Simulation summary

Formula; Symmetry; Case; Functional; Remark; ¹⁹⁷Au isotropic hyperfine coupling constant [MHz]; b(¹⁹⁷Au) (A∥ = A_iso + 2b) [MHz]
cubic diamond (C); -; Au substitutional, charge -1, spin 1, about C3v symmetry, nucleus: Au with 6 C at 1.89 to 2.54 Å, part of the defect and with the most spin; HSE06; "transition-metal guests' couplings missed their lab check; the orbital term is left out, and may be large"; -64.8; -18.8
4H-SiC; -; Au at the Si position, 4H polytype, charge +1, spin 1, on the hexagonal site of Si, about Cs symmetry, nucleus: Au with 4 C at 2.09 to 2.14 Å, part of the defect, 2.14 Å from the atom with the most spin; HSE06; "transition-metal guests' couplings missed their lab check; the ground state is unsure; the orbital term is left out, and may be large"; -78.6; -10.3
diamond cubic Si; No. 227; Na–Au defect pair (Naᵢ–Au_Si), charge -1, spin 1/2, about C1 symmetry, nucleus: Au with 4 Si at 2.33 to 2.50 Å and 1 Na at 2.57 Å, part of the defect, 2.5 Å from the atom with the most spin; DD-PBE0 on HSE06 geometries; "transition-metal guests' couplings missed their lab check; the orbital term is left out, and may be large"; -11.6; 15.7